DFT results

[r2SCAN+rVV10 with HSE06 band edges] film of Pa-3 FeS2(100) on P-4m2 InGaP2(001) [zincblende (100)]: band offset VBM(film) − VBM(substrate) = -0.99 eV, band offset CBM(film) − CBM(substrate) = -0.53 eV
[r2SCAN+rVV10 with HSE06 band edges] film of Pnma YScO3(110) on C2/c Ta2O5(100): band offset VBM(film) − VBM(substrate) = 0.07 eV, band offset CBM(film) − CBM(substrate) = 1.68 eV
[r2SCAN+rVV10 with HSE06 band edges] film of Fd-3m La2Hf2O7(110) on P-421m BaTe3(100): band offset VBM(film) − VBM(substrate) = -2.46 eV, band offset CBM(film) − CBM(substrate) = 2.06 eV
[r2SCAN+rVV10 with HSE06 band edges] film of P63/mmc MgMoN2(10-12) on Pnma SrZrO3(010): band offset VBM(film) − VBM(substrate) = 3.35 eV, band offset CBM(film) − CBM(substrate) = -0.67 eV